First-principles data

According to r2SCAN+rVV10, cluster of 2 Bi atoms on Cu(100) (lowest total energy among the structures sampled, no cluster-surface reaction) (remark: this method missed its lab check) has an Eb/n relative to isolated adatoms (positive = attractive) of 0.09 eV, an E_detach (one atom to an isolated adatom) of 0.19 eV and a cluster binding energy per atom with respect to atoms in vacuum (> 0 if bound) of 3.48 eV.
At the RPBE level, cluster of 4 Ir atoms on Ti(0001) (lowest total energy among the structures sampled, no cluster-surface reaction) (remark: the same calculation in r2SCAN+rVV10 missed its lab check; the slab's magnetism may be an artefact) shows an Eb/n relative to isolated adatoms (positive = attractive) of -0.10 eV, an E_detach (one atom to an isolated adatom) of -0.04 eV, an energy per metal atom referenced to the bulk phase of the metal of -1.03 eV and a cluster binding energy per atom with respect to atoms in vacuum (> 0 if bound) of 7.56 eV.
At the PBEsol level, an adsorbed antimony cluster of 6 atoms on clean α-Al2O3(0001) (lowest total energy among the structures sampled, no cluster-surface reaction) (remark: the same calculation in r2SCAN+rVV10 missed its lab check) shows an Eb/n relative to isolated adatoms (positive = attractive) of 1.64 eV, an E_detach (one atom to an isolated adatom) of 2.26 eV, a cluster binding energy per atom with respect to atoms in vacuum (> 0 if bound) of 2.81 eV, an energy to split into supported clusters of 4 and 2 atoms of 1.00 eV and an energy to split into supported clusters of 3 and 3 atoms of 1.37 eV.
At the r2SCAN+rVV10 level, Sn_3 on clean GaN(10-10) (lowest total energy among the structures sampled, no cluster-surface reaction) (remark: this method missed its lab check) shows an Eb/n relative to isolated adatoms (positive = attractive) of 0.56 eV, an E_detach (one atom to an isolated adatom) of 0.99 eV and a cluster binding energy per atom with respect to atoms in vacuum (> 0 if bound) of 3.40 eV.
According to r2SCAN+rVV10, Bi_2 on 2D hexagonal BN (monolayer) (lowest total energy among the structures sampled, no cluster-surface reaction) (remark: this method missed its lab check) has an Eb/n relative to isolated adatoms (positive = attractive) of 1.11 eV, an E_detach (one atom to an isolated adatom) of 2.23 eV and a cluster binding energy per atom with respect to atoms in vacuum (> 0 if bound) of 1.29 eV.
According to PBEsol, a 6-atom Mo cluster on α-cristobalite SiO2(101) with 4.9 F per nm² (lowest form found, unreacted with the surface) (remark: the same calculation in r2SCAN+rVV10 missed its lab check; rests on an intact structure that is metastable against reacting with the surface) has an Eb/n relative to isolated adatoms (positive = attractive) of 4.10 eV, an E_detach (one atom to an isolated adatom) of 5.48 eV, an energy per metal atom referenced to the bulk phase of the metal of 2.97 eV, a cluster binding energy per atom with respect to atoms in vacuum (> 0 if bound) of 4.15 eV, an energy to split into supported clusters of 4 and 2 atoms of 6.01 eV and an energy to split into supported clusters of 3 and 3 atoms of 7.42 eV.
According to PBEsol, a supported cluster of 2 silver atoms on bare β-Si3N4(0001) (lowest total energy among the structures sampled, no cluster-surface reaction) (remark: the same calculation in r2SCAN+rVV10 missed its lab check; the surface is metastable, as it has a lower form; the flat form isn't level) has an Eb/n relative to isolated adatoms (positive = attractive) of 0.15 eV, an E_detach (one atom to an isolated adatom) of 0.30 eV, an energy per metal atom referenced to the bulk phase of the metal of 0.51 eV and a cluster binding energy per atom with respect to atoms in vacuum (> 0 if bound) of 2.57 eV.
At the r2SCAN+rVV10 level, cluster of 5 Ru atoms on Rh(111) (lowest total energy among the structures sampled, no cluster-surface reaction) (remark: this method missed its lab check; the slab's magnetism may be an artefact) shows an Eb/n relative to isolated adatoms (positive = attractive) of 0.74 eV, an E_detach (one atom to an isolated adatom) of 0.90 eV, an energy per metal atom referenced to the bulk phase of the metal of 1.34 eV, a cluster binding energy per atom with respect to atoms in vacuum (> 0 if bound) of 5.33 eV and an energy to split into supported clusters of 3 and 2 atoms of 1.62 eV.
According to RPBE, a 2-atom Rh cluster on bare θ-TaN(0001), ending in Ta (lowest form found, unreacted with the surface) (remark: the same calculation in r2SCAN+rVV10 missed its lab check) has an Eb/n relative to isolated adatoms (positive = attractive) of -0.11 eV, an E_detach (one atom to an isolated adatom) of -0.23 eV, an energy per metal atom referenced to the bulk phase of the metal of -1.11 eV and a cluster binding energy per atom with respect to atoms in vacuum (> 0 if bound) of 6.09 eV.
According to RPBE, Ir_6 on clean TiC(100) (lowest total energy among the structures sampled, no cluster-surface reaction) (remark: the same calculation in r2SCAN+rVV10 missed its lab check; a larger cell may hold a lower, longer shape) has an Eb/n relative to isolated adatoms (positive = attractive) of 1.08 eV, an energy per metal atom referenced to the bulk phase of the metal of 1.07 eV, a cluster binding energy per atom with respect to atoms in vacuum (> 0 if bound) of 5.46 eV and an energy to split into supported clusters of 3 and 3 atoms of 1.67 eV.
At the PBEsol level, a 6-atom Ag cluster on Mo(110) (lowest form found, unreacted with the surface) (remark: the same calculation in r2SCAN+rVV10 missed its lab check) shows an Eb/n relative to isolated adatoms (positive = attractive) of 0.20 eV, an E_detach (one atom to an isolated adatom) of 0.30 eV, an energy per metal atom referenced to the bulk phase of the metal of -0.16 eV, a cluster binding energy per atom with respect to atoms in vacuum (> 0 if bound) of 3.25 eV, an energy to split into supported clusters of 4 and 2 atoms of 0.46 eV and an energy to split into supported clusters of 3 and 3 atoms of 0.49 eV.
According to PBEsol, a 5-atom W cluster on TiN(111), with a full layer of O in the places of the next N, and H on one O in three (lowest total energy among the structures sampled, no cluster-surface reaction) (remark: the same calculation in r2SCAN+rVV10 missed its lab check; rests on an intact structure that is metastable against reacting with the surface; an idealized termination) has an Eb/n relative to isolated adatoms (positive = attractive) of 2.07 eV, an E_detach (one atom to an isolated adatom) of 4.03 eV, an energy per metal atom referenced to the bulk phase of the metal of 3.42 eV, a cluster binding energy per atom with respect to atoms in vacuum (> 0 if bound) of 5.72 eV and an energy to split into supported clusters of 3 and 2 atoms of 6.26 eV.